According to r2SCAN+rVV10, barium hafnium sulfide (Ba3Hf2S7) in #139 (remark: without LO-TO splitting) has a highest-frequency Γ mode without LO–TO splitting of 387 cm⁻¹.
At the r2SCAN+rVV10 level, bismuth scandium sulfide (BiScS3) in #11 (remark: without LO-TO splitting) shows a highest-frequency Γ mode without LO–TO splitting of 349 cm⁻¹.
At the r2SCAN level, Ga4As3P in #215 (remark: without LO-TO splitting) shows a highest-frequency Γ mode without LO–TO splitting of 342 cm⁻¹.
According to r2SCAN, Ti2Cu2Nd2Ba2O11 in #123 (remark: has imaginary modes; without LO-TO splitting) has a highest-frequency Γ mode without LO–TO splitting of 742 cm⁻¹.
According to r2SCAN+rVV10, Mg2Cd2TeSe3 in C2 (remark: without LO-TO splitting) has a highest-frequency Γ mode without LO–TO splitting of 291 cm⁻¹.
According to r2SCAN, In2ZrF11 in Ibam (remark: has imaginary modes; without LO-TO splitting) has a highest-frequency Γ mode without LO–TO splitting of 621 cm⁻¹.
According to r2SCAN, barium bismuth aluminum oxide (BaBiAlO4) in #11 (remark: without LO-TO splitting) has a highest-frequency Γ mode without LO–TO splitting of 770 cm⁻¹.
According to r2SCAN+U, Li2CrCl4 in C2/m (remark: without LO-TO splitting) has a highest-frequency Γ mode without LO–TO splitting of 354 cm⁻¹.
At the r2SCAN level, neodymium pyrosilicate (Nd2Si2O7) in #14 (remark: without LO-TO splitting) shows a highest-frequency Γ mode without LO–TO splitting of 1033 cm⁻¹.
According to r2SCAN, Ru2Sb3P in #6 (remark: without LO-TO splitting) has a highest-frequency Γ mode without LO–TO splitting of 372 cm⁻¹.
At the r2SCAN level, HfInCuSe2S in #63 (remark: without LO-TO splitting) shows a highest-frequency Γ mode without LO–TO splitting of 322 cm⁻¹.
At the r2SCAN+rVV10 level, rubidium tin chloride (RbSn2Cl5) in #140 (remark: has imaginary modes; without LO-TO splitting) shows a highest-frequency Γ mode without LO–TO splitting of 256 cm⁻¹.
At the r2SCAN level, P2Te3O11 in P21/c (remark: without LO-TO splitting) shows a highest-frequency Γ mode without LO–TO splitting of 1167 cm⁻¹.
At the r2SCAN level, MgNi2-type Fe2Sc (remark: without LO-TO splitting) shows a highest-frequency Γ mode without LO–TO splitting of 309 cm⁻¹.
According to r2SCAN, strontium indium aluminum fluoride (SrInAlF6) in #149 (remark: has imaginary modes; without LO-TO splitting) has a highest-frequency Γ mode without LO–TO splitting of 555 cm⁻¹.
At the r2SCAN+rVV10 level, C6H12Li2O12S2 in #2 (remark: without LO-TO splitting) shows a highest-frequency Γ mode without LO–TO splitting of 3677 cm⁻¹.
According to r2SCAN+rVV10, AgYCaTe2Se in #63 (remark: without LO-TO splitting) has a highest-frequency Γ mode without LO–TO splitting of 183 cm⁻¹.
At the r2SCAN level, caesium beryllium phosphate (CsBePO4) in #62 (remark: has imaginary modes; without LO-TO splitting) shows a highest-frequency Γ mode without LO–TO splitting of 1205 cm⁻¹.
At the r2SCAN level, perovskite NdRhO3 in Pnma (remark: without LO-TO splitting) shows a highest-frequency Γ mode without LO–TO splitting of 616 cm⁻¹.
At the r2SCAN level, Cs3As5O9 in P31m (remark: has imaginary modes; without LO-TO splitting) shows a highest-frequency Γ mode without LO–TO splitting of 852 cm⁻¹.
At the r2SCAN level, manganese(II) hexacyanoruthenate(II) (Mn2Ru(CN)6) in #162 (remark: without LO-TO splitting) shows a highest-frequency Γ mode without LO–TO splitting of 2151 cm⁻¹.
At the r2SCAN level, magnesium mercury sulfide (MgHgS2) in #122 (remark: without LO-TO splitting) shows a highest-frequency Γ mode without LO–TO splitting of 356 cm⁻¹.
According to r2SCAN+U, zinc iron fluoride (ZnFeF4) in #65 (remark: without LO-TO splitting) has a highest-frequency Γ mode without LO–TO splitting of 514 cm⁻¹.
According to r2SCAN, lutetium aluminum oxide (Lu3AlO6) in #148 (remark: without LO-TO splitting) has a highest-frequency Γ mode without LO–TO splitting of 665 cm⁻¹.
According to PBEsol+U, Ba2CuO3 in Immm (remark: without LO-TO splitting) has a highest-frequency Γ mode without LO–TO splitting of 433 cm⁻¹.
According to r2SCAN, GeSiON2 in #8 (remark: without LO-TO splitting) has a highest-frequency Γ mode without LO–TO splitting of 1064 cm⁻¹.
According to r2SCAN+rVV10, stannous selenide (SnSe) in #11 (remark: without LO-TO splitting) has a highest-frequency Γ mode without LO–TO splitting of 164 cm⁻¹.
At the r2SCAN level, Ca2PO3N in #62 (remark: has imaginary modes; without LO-TO splitting) shows a highest-frequency Γ mode without LO–TO splitting of 1138 cm⁻¹.
According to r2SCAN+rVV10, tantalum tetratelluride (TaTe4) in #130 (remark: without LO-TO splitting) has a highest-frequency Γ mode without LO–TO splitting of 185 cm⁻¹.
According to r2SCAN, magnesium cobalt phosphide (MgCo6P4) in #187 (remark: without LO-TO splitting) has a highest-frequency Γ mode without LO–TO splitting of 454 cm⁻¹.
At the r2SCAN level, KSi in P-43n (remark: without LO-TO splitting) shows a highest-frequency Γ mode without LO–TO splitting of 494 cm⁻¹.
At the r2SCAN+rVV10 level, BaTbAgS3 in C2/m (remark: without LO-TO splitting) shows a highest-frequency Γ mode without LO–TO splitting of 297 cm⁻¹.